r2SCAN run on Mg2As2O7 [C2] finished: theoretical band gap = 4.3 eV
r2SCAN run on intermetallic ZrNi2Rh [Cmcm] finished: theoretical band gap = 0.0 eV
HSE06 run on thallium dysprosium telluride (TlDyTe4) [P4/nbm] (remark: 4f levels left out) finished: theoretical band gap = 0.5 eV
r2SCAN run on γ′-PtFe3N finished: theoretical band gap = 0.0 eV
r²SCANh run on Ti7NbC16O48 [P-1] finished: theoretical band gap = 0.4 eV
r²SCAN+rVV10 run on potassium praseodymium telluride (KPrTe2) [R-3m] (remark: 4f levels left out) finished: theoretical band gap = 1.5 eV
HSE06 run on calcium yttrium oxide (CaY2O4) [Fd-3m] finished: theoretical band gap = 5.8 eV
r2SCAN run on Cu10Sb3 [P63/m] finished: theoretical band gap = 0.0 eV